Computed values

At the r²SCAN level, TiMoCSi (space group No. 160) (pressurized to 3 GPa) shows a lattice constant a of 3.054 Å, a lattice constant c of 19.08 Å, a density of 5.944 g/cm³ and a mean distance to the nearest neighbour of 2.236 Å.